[r²SCAN] BiInO2S (P4mm): static dielectric constant = 53.8
[PBEsol] CaCd2P2 (P-3m1) (remark: doubtful): static dielectric constant = 22.6
[r²SCAN] K3Bi3Te2SSe3 (Cm): static dielectric constant = 44.7
[PBEsol] Sc4GaN5 (Immm) (remark: doubtful): static dielectric constant = 72.4
[r²SCAN] SrGa2O4 (strontium gallate) (P2_1/m): static dielectric constant = 12.5; vs observed: SrGa2O4 (phase not stated): static permittivity 9.2 (ceramic, at microwave frequency, sintered at 1275 C)
[r²SCAN] In2GaAl2P5 (I-4m2), +0.75% shear, axes [110] and [001]: static dielectric constant = 11.1
[r2SCAN+D3(BJ)] SrBiAsO6 (P312): static dielectric constant = 10.9
[r²SCAN] AgCuAl2O4 (P-6m2), -3.6% biaxial strain in the (0001) plane, other dimensions held: static dielectric constant = 10.0